First-principles data

At the DFT-HSE06 level, the Al-O pair (Al_Si–O_C) in 4H-SiC (charge-state-specific ground-state geometry) (remark: not checked against measurements) shows a change in charged-state formation energy at E_F = VBM, q = -1, hydrostatic ΔV/V = -1.5% of 122 meV, a change in charged-state formation energy at E_F = VBM, q = -1, hydrostatic ΔV/V = +1.5% of -124 meV, a change in defect formation energy at -2% biaxial strain in the (001) plane for charge state -1, with the Fermi level at the VBM of 126 meV, a change in defect formation energy at +2% biaxial strain in the (001) plane for charge state -1, with the Fermi level at the VBM of -461 meV, a change in defect formation energy at -1% strain under uniaxial stress along [100] for charge state -1, most favorable orientation, Fermi level at the VBM of -74 meV and a change in defect formation energy at +1% strain under uniaxial stress along [100] for charge state -1, most favorable orientation, Fermi level at the VBM of -195 meV.